According to HSE, the Zn$_{\mathrm{In}}$–H$_{\mathrm{i}}$ complex in bixbyite In$_2$O$_3$ (Ia$\bar{3}$, cubic) (charge +1, spin 1/2, on the In site with 6 O at a mean 2.19 Å, about C1 symmetry, nucleus: H with 1 O at 0.98 Å, part of the defect, 5.14 Å from the atom with the most spin) has an eigenvalue of A(¹H) closest to zero of -0.62 MHz, a ¹H A-tensor principal component of second-largest magnitude of -0.62 MHz and a largest-magnitude eigenvalue of A(¹H) of 1.02 MHz.
At the CCSD(T)//ωB97X-D3(BJ) level, the gas-phase dissociative electron attachment e⁻ + SiMe2I2 → SiMeI2 + CH3⁻ (remark: not checked against measurements) shows a thermodynamic threshold energy at 0 K of 3.71 eV.